Computed values

Cl adatom layer on CoAl(110) terminated by both Al and Co atoms, supercell area of 0.91 nm² by rev-vdW-DF2 -> eΦ at an adsorbate coverage of 6.6 per nm² 5.31 eV, q$_{Bader}$ per adsorbate (average, 6.6 nm⁻²) -0.68 e, eΦ at an adsorbate coverage of 7.7 per nm² 5.37 eV, q$_{Bader}$ per adsorbate (average, 7.7 nm⁻²) -0.68 e, eΦ at an adsorbate coverage of 8.8 per nm² 5.42 eV, q$_{Bader}$ per adsorbate (average, 8.8 nm⁻²) -0.70 e
Pd2Si in P-62m, free-standing 0.96 nm diameter [0001] nanowire, 18 atoms per repeat, as Pd12Si6 by r2SCAN (remark: this method missed its lab check on elements' work functions) -> work function Φ 4.47 eV
H adatom layer on Al$_3$Sc(111) terminated by both Al and Sc atoms, supercell area of 1.16 nm² by rev-vdW-DF2 (remark: the surface itself rearranges; at best metastable in rev-vdW-DF2) -> eΦ at an adsorbate coverage of 20.7 per nm² 4.31 eV
Ru in P63/mmc, free-standing 0.64 nm thick (0001) film, 3 atomic layers, with 7.9 H atoms/nm² adsorbed in an ordered layer on the top face by PBEsol on rescaled r2SCAN geometries (remark: this method missed its lab check on elements' work functions) -> (Φ$_{top}$ + Φ$_{bottom}$)/2 5.14 eV